DFT results

1. CuGaS2 (P3m1), -2% biaxial strain in the (0001) plane: DFT (r2SCAN) calculated energy gap 0.00 eV [expt.: unstrained CuGaS2 (phase not stated): band gap = 2.4 eV (approximate)]
2. Au2Ag (P6_3/mmc, no. 194): DFT (PBEsol) DOS within ~0.2 eV of E_F 0.254 states/eV per atom
3. AsGaN2 (P3m1, no. 156), on the lattice of InGaN2: DFT (PBEsol) mean nearest-neighbour distance 2.001 Å, average distance from the As site to its 4 nearest neighbors 2.144 Å
4. LiYFeF6 (Cc, no. 9): PBE+U lattice parameter a 5.269 Å, cell length b 9.054 Å, c-axis length 9.833 Å, lattice parameter β (conventional cell) 90.20 deg